First-principles data

CuCrO2 (space group R-3m), start: r²SCAN / spin-polarised G0W0 from r2SCAN / r²SCAN-based G₀W₀ offset of the lowest unoccupied d level above the conduction band edge 0.00 eV
BaCuO₂ (space group Cmcm, No. 63), start: r²SCAN / spin-polarised G0W0 from r2SCAN / r²SCAN-based G₀W₀ offset of the lowest unoccupied d level above the conduction band edge 0.00 eV
spinel CoRh₂O₄, start: r²SCAN / spin-polarised G0W0 from r2SCAN / r²SCAN-based G₀W₀ offset of the lowest unoccupied d level above the conduction band edge 0.00 eV
VO (space group Pmmn), start: r²SCAN / spin-polarised G0W0 from r2SCAN / r²SCAN-based G₀W₀ offset of the lowest unoccupied d level above the conduction band edge 0.12 eV
NiPdO₃ (space group R3̄, No. 148), start: r²SCAN / spin-polarised G0W0 from r2SCAN / r²SCAN-based G₀W₀ offset of the lowest unoccupied d level above the conduction band edge 0.00 eV
NiMn(BO3)2 (space group R-3), start: r²SCAN / spin-polarised G0W0 from r2SCAN / r²SCAN-based G₀W₀ offset of the lowest unoccupied d level above the conduction band edge 0.00 eV